First-principles data

rev-vdW-DF2 predicts that HfSnS<sub>4</sub> in C2/m, no. 12 has a mean layer spacing of 5.875 angstrom. rev-vdW-DF2 predicts that a sheet of ordered W<sub>0.5</sub>Mo<sub>0.5</sub>Se<sub>0.5</sub>Te<sub>1.5</sub> in C2/m, no. 12 (number of layers: 1) (remark: doubtful) has an orientationally averaged effective hole mass (harmonic average) of 0.574 m_0.